First-principles data

compound & space group & case & functional & electron affinity (EA) [eV] & expt. \\
\hline
Ag1 O4 Pd1 Rh1 & #74 & (011) slab, top layer a half-occupied layer of Pd, then Ag, from the bulk band edges & r²SCAN & 4.3 & - \\
tungstic oxide (WO$_3$) & #19 & (010) slab, top layer a half-occupied layer of WO, then O, from the bulk band edges & HSE & 6.4 & WO3 (P21/c): electron affinity = 6.4 eV \\
Mg1 Ni4 O8 & #166 & (10$\bar{1}$4) slab, top layer a half-occupied layer of Ni, then 2 O, from the bulk band edges & HSE & 5.1 & - \\
ordered Ge$_{0.25}$Si$_{0.75}$ & #115 & (101) slab, top layer GeSi, then 2 Si, from the bulk band edges & r²SCAN & 4.7 & - \\
Ba1 O3 Sn2 & #15 & (010) slab, top layer 2 Sn, then 2 O, from the bulk band edges & r²SCAN & 2.4 & - \\
Bi1 Ca1 O6 Sr1 Y1 & #2 & (001) slab, top layer SrCaO$_2$, then O, from the bulk band edges & HSE & 2.0 & - \\
Cu2 Mg7 O9 & #2 & (1$\bar{2}$1) slab, top layer 2 O, then Cu$_2$Mg$_7$O$_5$, from the bulk band edges & HSE & 2.1 & - \\
cubic perovskite caesium cadmium fluoride & #221 & (100) slab, top layer CsF, then CdF$_2$, from the bulk band edges & r²SCAN & 1.8 & - \\
Bi2 Ca1 F12 & #2 & (001) slab, top layer F, then F and BiF, from the bulk band edges & r2SCAN+rVV10 & 7.6 & - \\
CdSnAsP & I212121 & (110) surface, ending in CdSnAs2 over CdSnP2, from the bulk band edges & HSE & 4.6 & - \\
BaAl2Se4 & P4/nbm & (100) surface, ending in 2 Se over BaAl2, from the bulk band edges & HSE & 2.8 & - \\
hexagonal tungsten bronze-type aluminum trifluoride & - & (110) slab, top layer a half-occupied layer of Al$_2$F$_2$, then 4 F, from the bulk band edges & r²SCAN & 2.8 & - \\
ordered Hg$_{0.5}$Cd$_{0.5}$Se & #31 & (010) slab, top layer a half-occupied layer of HgSe, then CdSe, from the bulk band edges & r2SCAN+rVV10 & 5.9 & - \\
Cd1 Cs1 Li1 O7 P2 & #26 & (210) slab, top layer a half-occupied layer of O, then a half-occupied layer of Cs$_2$Li$_4$O$_4$, a half-occupied layer of O and O, from the bulk band edges & HSE & 2.1 & - \\
As4 Si2 Sr3 & #15 & (010) slab, top layer Sr, then SrAs$_2$, from the bulk band edges & HSE & 2.5 & - \\
Sb8Se9S3 & P-1 & (001) surface, ending in 2 Se over 2 Sb and 2 Se, from the bulk band edges & r2SCAN+rVV10 & 4.2 & - \\